DFT results

## tetragonal HfTiNbPd intermetallic (P4mm, No. 99)
SevenNet-0 (machine-learned potential) results
remark: doubtful: it relaxed to a cell whose proportions differ from the given one's by over 8%
lowest zone-center optical phonon frequency (negative if imaginary): 81.72 cm-1